Formula & Symmetry & System & Method & Result \\
\hline
Ba2ScPd4Sn3 & P-4m2, #115 & Pd_Sn^0 center (5-fold site), 30-atom cell & r2SCAN meta-GGA & mean outward relaxation of the nearest neighbours around the defect -0.087 Å; largest displacement of a host atom 0.290 Å \\
cubic Ti2C & - & Ba_Ti center, 3.12% Ba & r2SCAN+rVV10 & D(E) averaged from about 0.4 eV below to about 0.4 eV above E_F 0.523 states/eV per atom \\